Computed values

a free-standing (011) film of 8 cation layers cut from polar orthorhombic (Pca21) HfO2, polar axis c, with 4 H2O taken up on each face per 37 Å² cell by r2SCAN+rVV10 (remark: not checked against measurements) => mean bond distance from O to its 3 nearest-neighbor cations at the surface the polarization points toward 2.08 Å, mean Bader charge qB of μ_3-O at the surface on the positive side of the polarization -1.30 e, d_avg(OH–cation) for 1-coordinate OH at the positive polar surface 2.11 Å, average Bader charge of OH coordinated to 1 cation on the positively polarized surface -0.70 e, ⟨d(M–OH)⟩ for μ_2-OH on the P+ face 2.17 Å, mean Bader charge of μ_2-OH on the face at the positive end of the polarization -0.71 e